Calculated properties

[PBEsol] orthorhombic Ir2RuWO8 (space group Cmm2): density of states within about 0.4 eV of the Fermi level = 0.500 states/eV per atom
[LDA (VWN)] hexagonal InHf4C3 (space group P63/mmc): density of states within about 0.4 eV of the Fermi level = 0.220 states/eV per atom